Simulation summary

compound, space group, system, method, remark, result
Sn₄S₃Se₃Te₂, "Pm, no. 6", "neutral Sn-on-Te antisite (site 2 of 2), 24-atom cell", r2SCAN+D3(BJ), -, DOS within ~0.4 eV of E_F 0.221 states/eV per atom
Pt₇Co, "Fm3̄m, no. 225", -, r2SCAN meta-GGA, -, DOS within ~0.4 eV of E_F 0.978 states/eV per atom; spin polarization near the Fermi level -15.36 %; maximum site-projected spin moment 2.353 Bohr magnetons; enthalpy of mixing ΔH_mix with respect to pure Fm3̄m cobalt and Fm3̄m platinum -86.58 meV/atom
Ga₂PdSc₃, "P4/mmm, no. 123", -, LDA (VWN), -, DOS within ~0.4 eV of E_F 0.620 states/eV per atom
NiPdCo₂, "P3m1, no. 156", "Cu on the Pd site (next to 3 Co and 9 Pd), 25% Cu", OFR2, "doubtful: the average over energy may be far from the value at the Fermi level itself, and can even change the other way", DOS within ~0.4 eV of E_F 0.994 states/eV per atom